| Crystal | Space group | Functional | Remark | Result |
|---|---|---|---|---|
| Na₃NpO₄(OH)₂·6H₂O | C2/c, No. 15 | r²SCAN+rVV10 | - | calculated least direct gap with spin-orbit coupling 1.50 eV |
| Na₅Li₃Ti₅O₁₄ | P1, No. 1 | r2SCAN meta-GGA | - | mean electron mass 6.60 electron masses |
| ordered Hf₀.₅Zr₁.₅Ga | Fmm2, No. 42 | r2SCAN meta-GGA | - | elastic constant (C11) 190 GPa; elastic constant (C12) 90.2 GPa; elastic constant (C13) 81.6 GPa; elastic constant (C22) 174 GPa; elastic constant (C23) 68.5 GPa; elastic constant (C33) 197 GPa |
| Y₃MgAl₈ | P3m1, No. 156 | r2SCAN meta-GGA | - | colour CIELAB (L*) 83; colour CIELAB (a*) -2; colour CIELAB (b*) 0.00; colour CIELAB (C*) 2 |
| ZnSn₄ | I4/mmm, No. 139 | r2SCAN meta-GGA | metallic, and in good metals electrons carry most of the heat | bulk over shear modulus 5.50; longitudinal sound speed 3.11 km/s; transverse sound speed 1.19 km/s; mean sound speed 1.35 km/s; Debye temperature 135 K; minimum lattice thermal conductivity 0.34 W/(m K) |
| Na₃YbF₇ | Cm, No. 8 | HSE06 hybrid DFT | - | calculated least direct gap 0.11 eV |
| Rb₂FeCrSe₄ | Fddd, No. 70 | r²SCAN+rVV10 | - | energy of formation -0.97 eV per atom |
| MnGa2Se3S | P1 | HSE06 hybrid DFT | - | calculated least direct gap 2.85 eV |
| SrCeInBr6 | P-31c | r²SCAN+U | - | mean Bader charge (Sr) 1.60 e; mean Bader charge (Ce) 2.00 e; mean Bader charge (In) 0.79 e; mean Bader charge (Br) -0.73 e |
| HfCoNiPt | Pmmm, No. 47 | r2SCAN meta-GGA | - | states at the Fermi level 0.31 per eV per atom |
| Zr2Si | I4/mmm | r2SCAN meta-GGA | - | plasma frequency 4.26 eV; rms Fermi velocity 5.03 ×10⁵ m/s; resistivity times mean free path 14.1 ×10⁻¹⁶ Ω m²; lowest plasma frequency 3.65 eV; highest plasma frequency 4.53 eV; resistivity times mean free path along best axis 12.7 ×10⁻¹⁶ Ω m² |
| Mg₇Rh₃ | C2/m, No. 12 | r2SCAN meta-GGA | - | plasma frequency 4.53 eV; rms Fermi velocity 5.20 ×10⁵ m/s; resistivity times mean free path 14.4 ×10⁻¹⁶ Ω m²; lowest plasma frequency 3.62 eV; highest plasma frequency 5.08 eV; resistivity times mean free path along best axis 12.7 ×10⁻¹⁶ Ω m² |
| NaAs | P2₁2₁2₁, No. 19 | r²SCAN shifted to the HSE06 gap | - | refractive index at 589 nm (along a) 3.71; refractive index at 589 nm (along b) 3.36; refractive index at 589 nm (along c) 3.61 |
| CrRh4AgGa2 | P4/mmm | r2SCAN meta-GGA | - | field gradient Vzz (Ag) 0.35 ×10²¹ V/m²; field gradient's asymmetry (Ag) 0.00 |
| BaUTeO₆ | P3̄1c, No. 163 | r2SCAN meta-GGA | - | volume 17.8 Å³ per atom |
| Tl2TiS4 | Pbca | r²SCAN+rVV10 | - | hole mass (along a) 0.45 m_e; hole mass (along c) 3.9 m_e; hole mass (along b) 14 m_e |